formula  symmetry  method  excess enthalpy over a mechanical mixture of Cmmm TiGeO$_{4}$ and Cmmm HfGeO$_{4}$ [meV atom⁻¹]
HfTiGe$_{2}$O$_{8}$  Immm  PET-OMat-S (machine-learned potential)  3.677